When Si3GeS6Se2 (P1, #1) is calculated with rVV10 (remark: doubtful: it relaxed to a cell whose proportions differ from the given one's by over 8%), the formation energy is -0.56 eV/atom.

When Zn4S3Te (Cm) is calculated with r²SCAN, the mean electronic relative permittivity is 6.030 and the long-wavelength refractive index (mean over directions) is 2.456.

We ran r²SCAN on RbKCaSnO4 (P2/m, #10) and found that its mean distance from K to its 6 nearest neighbours is 2.706 Å and its mean distance from Rb to its 6 nearest neighbours is 2.877 Å.

When Hf2TiZrN4 (P2/m, #10) is calculated with r²SCAN, the volume is 11.3 Å³/atom.

When GaScIn2N4 (Cmmm) is calculated with r2SCAN+D3(BJ)-ATM+SOC, the volume is 11.5 Å³/atom.

When TaWV2Ge2 (P4mm, #99) is calculated with r²SCAN, the calculated band gap is 0.00 eV.

We ran rVV10 on H5NBr2 (Imm2, #44) (keeping the H5NCl2 lattice) and found that its calculated smallest direct gap is 4.362 eV.

When TlTeS (Cmcm) (at 4.5 GPa) is calculated with HISS (remark: doubtful: it relaxed to a cell whose proportions differ from the given one's by over 8%), the calculated band gap is 0.00 eV.

We ran DD-r2SCANH on Mg3HgS3Se (Cm, #8) and found that its calculated smallest direct gap is 3.174 eV.

We ran r²SCAN on Ba2Al3Si (P-6m2, #187) and found that its resistivity from phonons at 300 K (in the basal plane) is 60.56 μΩ cm, its electron-phonon coupling constant λ is 0.704 and its electrons' mean free path at 300 K is 3.012 nm.

When Ag2ZnSnTe4 (I-4, #82) is calculated with SOGGA, the shear modulus (Hill average) is 15.87 GPa, the Young's modulus (Hill average) is 42.95 GPa, the elastic constant C11 is 62.12 GPa, the elastic constant C12 is 42.64 GPa, the elastic constant C13 is 42.01 GPa and the elastic constant C33 is 60.16 GPa.

When RbLiZnO2 (I-4m2) is calculated with rMS-RPBEl, the calculated band gap is 2.37 eV.

We ran TM on wurtzite boron phosphide (P63mc, #186) (+1.5% biaxial strain parallel to (10-10)) and found that its energy relative to the unstrained cell is 7.098 meV/atom and its mean in-plane stress, positive in tension is 6.569 GPa.

We ran BEEF-vdW on Na2CaZnF6 (Fm-3m, #225) and found that its volume is 15.5 Å³/atom.

When Cs2La2ZnCdS6 (Amm2) is calculated with GGA-PBEsol, the lowest optical phonon at the zone centre (negative if imaginary) is 32.31 cm⁻¹, the mean electronic relative permittivity is 4.854 and the long-wavelength refractive index (mean over directions) is 2.203.

When β-LiAl (Fd-3m) is calculated with r²SCAN, the density of states within about 0.2 eV of the Fermi level is 0.155 states/eV per atom, the mean Fermi velocity is 5.241 10⁵ m/s, the Drude plasma energy (mean over directions) is 2.507 eV and the resistivity times mean free path, ρλ (mean over directions) is 42.37 10⁻¹⁶ Ω m².